First-principles data

| formula | space group | system | functional | result |
|---|---|---|---|---|
| trigonal Mg$_{5}$ZnSe$_{3}$Te$_{3}$ | P3m1, No. 156 | - | DFT (PBEsol) | calculated energy band gap 1.61 eV |
| tetragonal ordered Pt$_{2}$Ge$_{0.5}$Si$_{0.5}$ | P4/mmm, No. 123 | - | PET-OMat-S (machine-learned potential) | bulk modulus 182 GPa |
| triclinic C$_{16}$H$_{10}$ZnN$_{4}$O$_{2}$ | P$\bar{1}$, No. 2 | - | RS-DDH | calculated energy band gap 4.59 eV |
| rhombohedral CaBi$_{2}$TiO$_{6}$ (calcium bismuth titanium oxide) | R3, No. 146 | under 4 GPa pressure | r2SCAN meta-GGA | calculated smallest valence-to-conduction band gap at the same k-point 3.338 eV |